At the hybrid DFT (HSE06) level, Ti$_{3}$Si$_{3}$Mo$_{2}$Ru$_{4}$ [I4/mmm] shows a DOS near E$_{F}$ (about ±0.4 eV) of 0.373 states/eV per atom and a frequency of the highest optical mode at Γ in the computed cell of 425.2 cm^-1.

At the PBE0+SOC level, RbNa2AgSO [Pmn21] shows an average volume per atom of 24.5 Å3/atom.

According to HISS, Ti$_{6}$Cd$_{2}$Cu [Fmmm] (uniaxial strain ∥ [010]: +2.25%) has a calculated electronic band gap of 0.00 eV.

At the hybrid DFT (HSE06) level, Li$_{2}$HfZn$_{3}$ [P4/mmm] shows a DOS near E$_{F}$ (about ±0.4 eV) of 0.393 states/eV per atom.